ZrTi3Si8 (space group #38), neutral silicon vacancy (V_{Si}) (next to 4 Si, 3 Ti and 1 Zr), 36-atom supercell, referenced to the pure elements
functional: PET-OMat-S (machine-learned potential)
energy of formation: 1.4 eV

(11-20)-oriented In3Al2P5 surface (space group #160), 4.1 Å thick film
functional: PBEsol
E_vac − E_CBM: 3.7 eV

(100)-oriented LaNiAlSb surface (space group #31), 6.3 Å thick film
functional: PBE
surface energy per unit area: 0.9 J m-2

Ti2SnO6 (space group #21)
functional: WC
remark: doubtful
orientationally averaged effective hole mass (harmonic average): 2.671 m₀